{"compound": "amorphous SiO2 with 4.1 OH per nm²", "system": "reaction [C6H4N3]* + MoO2Cl2 → Cl* + [C6H4N3]MoO2Cl at a full inhibitor layer of benzotriazole (bound by benzotriazole + OH* → C6H4N3* + H2O; 2.1 per nm²), less one molecule per cell,, 1.45 nm² cell, gas at 10 Pa", "method": "transition-state theory on r²SCAN+rVV10", "remark": "not checked against measurements; an unconfirmed saddle; one patch of a glass that a learned potential made; the reference layer relaxed to a lower form; the slab has a lower form; with estimated vibrations", "log10 of the forward prefactor in s⁻¹ at 400 °C, with the adsorbed state as the initial state": 13.2, "log10 of the forward rate constant from the adsorbed state (s⁻¹) at 400 °C": 1.2}
{"compound": "bare W(110)", "system": "reaction HfCl4 → HfCl4* (between the inhibitors) at a full inhibitor layer of diethyl disulfide (bound by Et2S2 → 2 C2H5S*; 2.7 per nm²), less one molecule per cell,, 1.48 nm² cell, gas at 10 Pa", "method": "transition-state theory on r²SCAN+rVV10", "remark": "not checked against measurements; from a constrained structure, not a true saddle; the inhibitors move aside, over an unknown barrier; the top may be a constrained point on the way into the layer; with estimated vibrations", "log10 of the forward prefactor in s⁻¹ at 250 °C, with the adsorbed state as the initial state": 12.1, "log10 of the forward rate constant from the adsorbed state (s⁻¹) at 250 °C": 12.0}